First-principles data

| compound | case | method | remark | result |
|---|---|---|---|---|
| As-doped SnO$_2$ (P42/mnm, 2.08% of Sn sites substituted, 5.7×10²⁰ cm⁻³) | periodic dopants in charge state q = 0, undoped lattice parameters from r2SCAN, w/o SOC | r2SCAN meta-GGA | not checked against measurements | Fermi level position above the conduction band edge of the undoped host in the rigid-band approximation (RBA) at the same electron count 0.899 eV; D(E$_F$) for rigid bands of the pure host at matched electron density 1.2e+21 per eV per cm³ |
| InGaZnO4 (R3m) with Ta on 6.25% of the Zn sites (7.7×10²⁰ cm⁻³) | crystal with Ga and Zn in separate layers, periodic array of neutral dopants, at the undoped r2SCAN lattice, site symmetry m, no spin-orbit coupling | LAK on r2SCAN geometries | not checked against measurements | Fermi level position with respect to the conduction band edge (E$_F$ − E$_c$) 1.668 eV |
| Al-doped ZnTe (F-43m, 2.8×10²⁰ cm⁻³, 1.56% of Zn sites substituted) | periodic dopant array, charge state q = 0, cell fixed to the undoped r2SCAN+rVV10 lattice, no SOC | TASK on r2SCAN geometries | not checked against measurements; the sampled k-points may miss some valleys | height of the Fermi level above the conduction band bottom in the undoped crystal with the same free-electron density and a uniform neutralising background 0.389 eV |
| InGaZnO4 (R3m) with Y on 11.1% of the Zn sites (1.4×10²¹ cm⁻³) | crystal with Ga and Zn in separate layers, periodic array of neutral dopants, at the undoped r2SCAN lattice, no spin-orbit coupling | TASK on r2SCAN geometries | not checked against measurements | Fermi level position with respect to the conduction band edge (E$_F$ − E$_c$) 1.234 eV |
| Sn-doped AlP (F-43m, 3.8×10²⁰ cm⁻³, 1.56% of Al sites substituted) | periodic dopants in charge state q = 0, undoped lattice parameters from r2SCAN, w/o SOC | HSE06 on r2SCAN geometries | not checked against measurements | height of the Fermi level above the conduction band bottom in the undoped crystal with the same free-electron density and a uniform neutralising background 0.245 eV |